Computed values

MgAl2Te3Se in P1 was studied in r2SCAN+rVV10, where its elastic modulus c11 equals 49.2 GPa, its elastic modulus c12 equals 21.7 GPa, its elastic modulus c13 equals 29.0 GPa, its elastic modulus c22 equals 48.2 GPa, its elastic modulus c23 equals 28.7 GPa and its elastic modulus c33 equals 47.7 GPa.